gaseous Mo(CO)5(PMe3)⁻ (doublet, in loosely held pieces, anion of: pentacarbonyl(trimethylphosphine)molybdenum) was studied in ωB97X-D3(BJ), where its closest Mo-C distance equals 1.939 angstrom and its internuclear separation R(Mo–P) equals 4.853 angstrom.